DFT results

crystal	symmetry	system	method	remark	substitution energy [eV]
orthorhombic antimony tritelluride (Sb$_2$Te$_3$)	Fdd2, no. 43	point defect Sn$_{\mathrm{Sb}}$, 1 in 12	r2SCAN	doubtful: the cells may differ in a second way, such as a distortion that only some of them made, so their differences needn't come from the stated change	-0.24
monoclinic gadolinium niobate	-	point defect C$_{\mathrm{O}}$ (3-fold site), 1 in 16	HSE06	doubtful: it includes the strain energy of another functional's geometry	8.88
trigonal SbS	P$\bar{3}$m1, no. 164	point defect Sn$_{\mathrm{Sb}}$ (site 2 of 3), 1 in 24	r²SCAN+D3(BJ)	doubtful: it includes the strain energy of another functional's geometry	-0.47
tetragonal AlPt$_3$	P4/mbm, no. 127	point defect In$_{\mathrm{Al}}$, 1 in 8	HSE06	-	1.65
rhombohedral Zn$_3$Mg$_2$SSe$_4$	R3m, no. 160	point defect Cd$_{\mathrm{Mg}}$ (site 2 of 2), 1 in 8	HSE06	doubtful: it includes the strain energy of another functional's geometry	1.36
monoclinic Ga$_3$InN$_3$As	Cm, no. 8	point defect P$_{\mathrm{N}}$ (next to 3 Ga and 1 In), 1 in 12	r²SCAN+SOC	doubtful: it includes the strain energy of another functional's geometry	-0.23
tetragonal Sn$_7$Ir$_5$	I4mm, no. 107	point defect Bi$_{\mathrm{Sn}}$ (site 1 of 3), 1 in 21	rev-vdW-DF2	doubtful: it includes the strain energy of another functional's geometry	0.51
tetragonal Nb$_7$Ti	I4/mmm, no. 139	point defect W$_{\mathrm{Nb}}$ (site 1 of 3), 1 in 28	optB88-vdW	doubtful: it includes the strain energy of another functional's geometry	-0.05
cubic barium tin oxide	Pm$\bar{3}$m, no. 221	point defect B$_{\mathrm{Sn}}$, 1 in 8	PBEsol	-	1.80
A15 niobium-germanium	-	point defect Ni$_{\mathrm{Ge}}$, 1 in 8	SevenNet-l3i5 (machine-learned potential)	-	0.64
trigonal Lu$_2$Y$_2$La$_2$O$_9$	P$\bar{3}$m1, no. 164	point defect Zr$_{\mathrm{Y}}$, 1 in 6	PET-OMat-S (machine-learned potential)	-	0.44
monoclinic GaIr$_2$	P2/m, no. 10	point defect Pd$_{\mathrm{Ir}}$ (next to 6 Ga and 7 Ir), 1 in 16	PBEsol	-	-0.48
tetragonal Pd$_6$VTa	P4/mmm, no. 123	point defect Hf$_{\mathrm{Ta}}$, 1 in 4	HSE06	-	-1.87
tetragonal ordered ZnS$_{0.25}$Se$_{0.75}$	P$\bar{4}$m2, no. 115	point defect Al$_{\mathrm{Zn}}$ (next to 4 Se), 1 in 16	LDA	doubtful: it includes the strain energy of another functional's geometry	0.99
monoclinic BiLa$_4$As$_2$Se	P2/m, no. 10	point defect Mn$_{\mathrm{Bi}}$, 1 in 4	MACE-MPA-0 (machine-learned potential)	-	4.04
monoclinic Au$_6$Pd$_5$	C2/m, no. 12	point defect Pt$_{\mathrm{Pd}}$ (next to 6 Au and 6 Pd), 1 in 15	r2SCAN	-	0.15
Sr3CaF8	I4/mmm	Ag substituting for Ca, 1 in 4	N12	doubtful: it includes the strain energy of another functional's geometry	9.33
cubic GaIrFeTi	F$\bar{4}$3m, no. 216	point defect Pt$_{\mathrm{Ir}}$, 1 in 8	r2SCAN	doubtful	0.38
Hg5S2Te3	F222	I substituting for Te (site 1 of 2), 1 in 9	PBEsol	-	-0.06
InAl7P4As4	Pm	Si substituting for P (site 2 of 4), 1 in 16	LDA	doubtful: it includes the strain energy of another functional's geometry	2.47
trigonal Cu$_2$CaSrAs$_2$	P$\bar{3}$m1, no. 164	point defect Si$_{\mathrm{As}}$, 1 in 8	SevenNet-0 (machine-learned potential)	-	1.33
Ge9Si5	Cm	P substituting for Ge (site 2 of 9), 1 in 27	LDA	doubtful: it includes the strain energy of another functional's geometry	0.52
Nb3WMo4	P4/mmm	Bi substituting for W, 1 in 4	PBEsol	-	2.82
trigonal In$_2$Ag$_3$Au	P3m1, no. 156	point defect Hg$_{\mathrm{Ag}}$ (site 4 of 6), 1 in 24	r2SCAN	-	0.07
trigonal Cu$_8$ZrMg$_3$	P3m1, no. 156	point defect Fe$_{\mathrm{Cu}}$ (site 1 of 4), 1 in 24	HSE06	-	0.62
orthorhombic ordered Hg$_{0.5}$Zn$_{0.5}$S	Pna2$_1$, no. 33	point defect Cl$_{\mathrm{S}}$ (site 1 of 2), 1 in 16	r2SCAN	-	0.43
trigonal Ti$_2$NbSi$_2$C$_5$	P3m1, no. 156	point defect B$_{\mathrm{C}}$ (next to 3 Si and 1 Ti), 1 in 15	MACE-MPA-0 (machine-learned potential)	-	1.36
tetragonal Sn$_2$Ca$_4$N	I4$_1$/amd, no. 141	point defect P$_{\mathrm{N}}$, 1 in 4	LDA	-	1.46
orthorhombic SnCuScSe$_2$Te	Cmcm, no. 63	point defect Ga$_{\mathrm{Sn}}$, 1 in 6	HSE06	-	0.19
MgZr12Al3	P4/mmm	Pb substituting for Al (site 2 of 2), 1 in 6	SevenNet-l3i5 (machine-learned potential)	-	0.62
hexagonal In$_9$Rh$_2$Ba	P6/mmm, no. 191	point defect Ge$_{\mathrm{In}}$ (10-fold site), 1 in 18	PBEsol	-	0.48
triclinic Bi$_2$La$_6$AsTe$_3$	P$\bar{1}$, no. 2	point defect Pb$_{\mathrm{Bi}}$, 1 in 6	r²SCAN+SOC	doubtful: it includes the strain energy of another functional's geometry	0.63